DFT results

| compound | symmetry | case | method | remark | result | measured |
|---|---|---|---|---|---|---|
| NbRu5Si4 | P4/mmm | - | PET-OMAD-S (machine-learned potential) | without LO-TO splitting | maximum zone-center phonon frequency (no LO-TO splitting) 443 cm^-1 | - |
| V2Co2Zn | P4/mbm | - | MACE-MPA-0 (machine-learned potential) | - | lowest zone-center optical phonon frequency (negative if imaginary) 101.2 cm^-1 | - |
| NbMo₅ | C2/m | (010) surface plane, 6.7 Å thick film | GGA-PBEsol | doubtful | density of states N(E) averaged over approximately E_F ± 0.2 eV 0.978 states/eV per atom | - |
| Cs₂KCuF₆ double perovskite | - | - | r²SCAN | - | unit-cell edge length a 8.947 angstrom | a = 8.894 Å (diffraction) |
| Nb₂IrSi₂ | C2/m | substitutional Bi on the Si site (BiSi) (next to 1 Ir, 7 Nb and 1 Si), 1/12 substitution | r²SCAN+SOC | - | substitution energy E_sub 3.28 eV | - |
| Cd4O2TeSe | I-4 | - | r²SCAN | - | formation energy referenced to the I4̄2d phases of Cd₂OSe and Cd₂OTe 6.093 meV per atom | - |
| HgPb₂Br₄ | C2/m | (001) surface plane, 21.7 Å thick film | PBEsol+D3 | - | EA 4.65 eV | - |
| InGaAs₂ | Amm2 | (110) surface plane, 8.7 Å thick film | HSE | - | E_vac − E_F 4.32 eV | - |
| Li2CuO2 | C2/m | Mg substituting for Li, 1 in 12 | r²SCAN | - | unit-cell edge length a 6.337 angstrom; unit-cell edge length b 2.857 angstrom; lattice constant c 5.297 angstrom; average bond length at the dopant site (4 nearest neighbors) 1.963 angstrom; ΔV_atom/V_atom 2.456 % | - |
| AuIn | P6₃/mmc | (101̄0) surface plane, 11.2 Å thick film | r²SCAN | - | density of states N(E) averaged over approximately E_F ± 0.2 eV 0.370 states/eV per atom | - |
| Ca3PbH2 | Cmcm | (110) surface, 20.8 Å film | HSE | - | computed smallest valence-to-conduction band gap at the same k-point 0.461 eV | - |
| InGaSeTe | P63mc | Zn substituting for In, 1 in 8 | r²SCAN+rVV10 | doubtful: the moment doesn't fit the electron count, so bands are partly filled on this k-mesh | computed largest energy gap near the Fermi level 0.647 eV; computed gap between the highest occupied and lowest unoccupied levels 0.000 eV | - |
| TiNbZn₂ | P4/mmm | neutral missing Ti atom (VTi), supercell of 32 atoms | r²SCAN | - | average nearest-neighbor outward relaxation at the defect site -0.038 angstrom; greatest distance moved by any host atom 0.044 angstrom | - |
| SrCa₃Ge₂ | Pmc2₁ | (110) surface plane, 8.5 Å thick film | r²SCAN | - | surface formation energy 0.78 J m⁻² | - |
| BaNiGe | - | (001) film, about 8 Å thick, orientation given in the ordered crystal's axes, with gallium in place of the outermost germanium | GGA-PBEsol | - | density of states N(E) averaged over approximately E_F ± 0.2 eV 0.945 states/eV per atom | - |
| Co₇Ni₂ | P3̄1m | - | GGA-PBEsol | - | isotropic aggregate V_S 3.535 km/s; Debye temperature derived from elastic moduli 537.8 K | - |
| Mg₆S₄TeSe | P1 | - | HSE | - | ΔE_f -1.41 eV/atom | - |
| Zr₂Si | I4/mcm | substitutional La on the Zr site (LaZr), 1/16 substitution | vdW-DF3-opt2 | - | density of states N(E) averaged over approximately E_F ± 0.4 eV 0.696 states/eV per atom | - |
| SrAc2S2H4 | I4/mmm | - | HSEsol | - | computed smallest valence-to-conduction band gap at the same k-point 2.743 eV | - |
| Cs₄Pd₂Te₃Se | Pm | - | r²SCAN+D3(BJ) | - | average volume per atom 36.1 A^3/atom | - |
| Pd₆Cu₂Ge | P6̄2m | neutral antisite Cu on the Pd sublattice (CuPd) (13-fold site), supercell of 27 atoms | HSE | - | density of states N(E) averaged over approximately E_F ± 0.4 eV 0.302 states/eV per atom | - |
| CaZn₂AlSi | I4̄m2 | neutral antisite Zn on the Si sublattice (ZnSi), supercell of 25 atoms | GGA-PBEsol | - | density of states N(E) averaged over approximately E_F ± 0.4 eV 0.264 states/eV per atom | - |
| ScTiIr | P31m | substitutional Hf on the Ti site (HfTi), 1/9 substitution | r²SCAN | - | density of states N(E) averaged over approximately E_F ± 0.4 eV 0.972 states/eV per atom | - |
| HfTa₃C₄ | Cmmm | neutral missing Hf atom (VHf), 32-atom supercell, referenced to the pure elements | TM | doubtful: it includes the strain energy of another functional's geometry | defect formation energy 5.87 eV | - |
| stannite Cu₂ZnSiTe₄ | I4̄2m | substitutional Mo on the Zn site (MoZn), 1/4 substitution | HSE | doubtful: the moment doesn't fit the electron count, so bands are partly filled on this k-mesh | computed gap between the highest occupied and lowest unoccupied levels 0.000 eV; M_tot per cell 2.25 μ_B; largest local spin magnetic moment μ_spin 1.893 μ_B | - |
| NaCaP | F4̄3m | (110) surface plane, 19.0 Å thick film | HSE | - | avg. NN distance r_NN 2.886 angstrom; slab thickness d between the centres of the outermost atoms 17.07 angstrom; shortest interatomic distance d_min 2.796 angstrom | - |
| Mg₆Ag₅Sn | C2/m | neutral missing Ag atom (VAg) (site 3 of 3), 24-atom supercell, referenced to the pure elements | AM05 | doubtful: it includes the strain energy of another functional's geometry | defect formation energy 0.74 eV | - |
| ZnVO₃ | Pnma | (001) surface plane, 5.0 Å thick film | HSEsol | - | computed band gap 2.38 eV | - |
| Sn₃Si₄Ge₇ | R3 | substitutional Sb on the Ge site (SbGe) (site 2 of 3), 1/14 substitution | r²SCAN | doubtful: the k-mesh, or the interpolation on it, may be too coarse | substitution energy E_sub 0.76 eV | - |
| KTiS₂ | R3m | (112̄0) surface plane, 5.3 Å thick film | HSE | - | computed band gap 0.00 eV | - |
| CaLa₂Zn | Immm | (001) surface plane, 18.4 Å thick film | N12 | - | density of states N(E) averaged over approximately E_F ± 0.2 eV 1.704 states/eV per atom | - |
| SrMg₂Zn₉ | C2/m | neutral missing Zn atom (VZn) (site 2 of 3), 36-atom supercell, referenced to the pure elements | PET-MAD-S 1.6 (machine-learned potential) | - | defect formation energy 0.52 eV | - |